{"compound": "gaseous POI2", "system": "name: diiodooxophosphorus", "method": "ωB97M-V without VV10//ωB97X-D3(BJ)", "total dipole moment [D]": 2.27}
{"compound": "gaseous Pb(Me)4", "system": "from the crystal with space group Pa-3, 8 formula units per primitive cell", "method": "rev-vdW-DF2", "total dipole moment [D]": 0.00, "minimum harmonic wave number [cm-1]": 13, "mean bond length ⟨d(Pb–C)⟩ [Å]": 2.260}